Simulation summary

At the r2SCAN+rVV10 level, Cs2Pr2NpSe6 (space group C2/m, no. 12) shows a size of the spin moment μS per neptunium atom with spin-orbit interaction, neglecting 4f moments of 2.88 μ_B.
According to r2SCAN, SrRhIrP2 (space group I-4m2, no. 119) has a Vzz at the Ir nucleus of 1.68 ×10²¹ V/m², an asymmetry parameter of the electric field gradient at Ir of 0.00, an Ir quadrupolar coupling magnitude of 33.1 MHz and a maximum iridium nuclear quadrupole resonance (NQR) frequency of 16.6 MHz.
At the r2SCAN+rVV10 level, MgSiAs2(101)/ZnSnP2(101), fit 2 (remark: not checked against measurements) shows a barrier height for holes going from MgSiAs2 to ZnSnP2 of -0.20 eV and a barrier height for electrons going from ZnSnP2 to MgSiAs2 of -0.04 eV.
At the r2SCAN+rVV10 shifted to the HSE06 gap level, K2NiSb2 (space group Cmcm, no. 63) shows an optical absorption coefficient for vertical transitions at a wavelength of 589 nm of 28 per μm and a theoretical maximum power conversion efficiency of a 0.5 μm thick solar cell from direct absorption of 20.4 %.
At the r2SCAN with HSE06 band edges level, Ti on Nb's site in GeNb2O6 (space group Cc) (site 4a at 0.16 0.25 0.38, in the growth that favours it most) shows a charge-state 0 formation energy (EF at the VB maximum) of 1.30 eV and a charge-state -1 formation energy (EF at the VB maximum) of 2.07 eV.
According to r2SCAN+SOC, SrCuMnS3 (space group P21/m) has a Mn orbital moment for magnetization along the b axis of -0.003 μ_B and a Mn orbital moment for magnetization along [1 0 −0.09] of -0.004 μ_B.
At the r2SCAN+SOC level, CsAgMnBr4 (space group P21/m, no. 11) shows a Mn orbital moment for magnetization along the b axis of 0.015 μ_B and a Mn orbital moment for magnetization along [1 0 −0.19] of 0.013 μ_B.
According to r2SCAN, Sr5Ag (space group C2/m, no. 12) has a ρλ along the worst axis of 59.2 ×10⁻¹⁶ Ω m².
At the r2SCAN level, KF5 (space group P-1, no. 2) shows a magnetic moment of 0.0 Bohr magnetons per atom.
According to HSE06, Ir_Al in amorphous Al50N50 (avg. over sites) (remark: this method missed its lab check in oxides; a learned potential made the glass) has a vertical transition level (+2 → +1) relative to the valence band maximum of 1.51 eV, a vertical charge transition level below the CBM, charge +2 to +1 of 1.99 eV, a vertical transition level (+1 → 0) relative to the valence band maximum of 1.96 eV, a vertical charge transition level below the CBM, charge +1 to 0 of 1.56 eV, a vertical transition level (0 → +1) relative to the valence band maximum of 0.34 eV and a vertical charge transition level below the CBM, charge 0 to +1 of 3.18 eV.
According to r2SCAN, gold-197 Mössbauer spectra of Cs5Au4At (space group I4/m, no. 87) has a quadrupolar splitting for Au of 0.08 mm/s, a Vzz at the Au nucleus of 0.74 ×10²¹ V/m² and an asymmetry parameter of the electric field gradient at Au of 0.42.
According to r2SCAN, Sc4Ni3Pt2 (space group C2/m, no. 12) has a Vzz at the Pt nucleus of 12.3 ×10²¹ V/m² and an asymmetry parameter of the electric field gradient at Pt of 0.66.